{"compound": "Au2S", "space_group": "Pn-3m", "method": "rev-vdW-DF2", "remark": "with spin-orbit coupling", "energy above competing phases [meV/atom]": 61}